Task: estimate the r²SCAN+SOC result for the neutral palladium vacancy (site 3 of 3) in Ca2Pd4AlGe3 in P-4m2 (pure-element reservoirs, 30-atom supercell) (remark: doubtful: it includes the strain energy of another functional's geometry).
Answer: formation energy 1.86 eV

Q: What does MACE-MPA-0 (machine-learned potential) give for a neutral zinc-on-magnesium antisite defect in MgHfCuZn in F-43m (pure-element reservoirs, 32-atom supercell)?
A: The formation energy is 0.12 eV.

Q: What does DFT-r2SCAN give for the neutral fluorine vacancy in RbNaHgF6 in P312 (pure-element reservoirs, 27-atom supercell)?
A: The formation energy is 0.31 eV.

Task: estimate the MACE-MPA-0 (machine-learned potential) result for the neutral titanium vacancy in PbTi2O5 in Pmmn (pure-element reservoirs, 32-atom supercell).
Answer: formation energy 11.07 eV

Task: estimate the rVV10 result for the neutral selenium vacancy in TiSn3S6Se2 in P-3m1 (pure-element reservoirs, 36-atom supercell).
Answer: formation energy 0.86 eV

Task: estimate the SCAN+rVV10 result for the neutral hafnium vacancy in Ba3ScHf2O9 in P-3m1 (pure-element reservoirs, 30-atom supercell) (remark: doubtful: it includes the strain energy of another functional's geometry).
Answer: formation energy 19.31 eV

Q: What does DFT-PBEsol give for the neutral yttrium vacancy in Mg3Y3Pt2Cu in P31m (pure-element reservoirs, 27-atom supercell)?
A: The formation energy is 2.84 eV.

Q: What does DFT-PBEsol give for the neutral nickel vacancy (next to 11 Al and 1 Ni) in Ni3Al8 in C2/m (Al-rich limit, 33-atom supercell)?
A: The formation energy is 0.72 eV.

Task: estimate the AM05 result for neutral interstitial sulfur in ordered Cd0.5Zn0.5S in F-43m (pure-element reservoirs, 32-atom supercell) (remark: doubtful: it includes the strain energy of another functional's geometry).
Answer: formation energy 1.59 eV

Q: What does r²SCAN+SOC give for a neutral H interstitial in Zr3AuC in Cmcm (30-atom cell, from the pure elements) (remark: doubtful: it includes the strain energy of another functional's geometry)?
A: The formation energy is -0.88 eV.

Task: estimate the rVV10 result for the neutral tin vacancy (site 1 of 3) in Sn3GeSSe7 in P3m1 (pure-element reservoirs, 48-atom supercell).
Answer: formation energy 2.02 eV

Task: estimate the DFT-PBEsol result for the neutral sulfur vacancy (4-fold site) in In3S4 in P-1 (In-rich limit, 35-atom supercell).
Answer: formation energy 0.75 eV

Q: What does DFT-r2SCAN give for the neutral mercury vacancy in BaSrHgSn in F-43m (pure-element reservoirs, 32-atom supercell)?
A: The formation energy is 0.68 eV.

Q: What does DFT-PBEsol give for a neutral interstitial hydrogen atom in ZrTiTa2Si8 in Amm2 (pure-element reservoirs, 36-atom supercell) (remark: doubtful: it relaxed to a cell whose proportions differ from the given one's by over 8%)?
A: The formation energy is 1.10 eV.

Task: estimate the vdW-DF result for the neutral yttrium vacancy (3-fold site) in Y8GaTe4S3 in R-3m (pure-element reservoirs, 32-atom supercell) (remark: doubtful: it includes the strain energy of another functional's geometry).
Answer: formation energy 0.96 eV

Task: estimate the r²SCAN+D3(BJ) result for the neutral arsenic vacancy (site 5 of 6) in In4GaBAs6 in P1 (pure-element reservoirs, 36-atom supercell) (remark: doubtful: it includes the strain energy of another functional's geometry).
Answer: formation energy 1.78 eV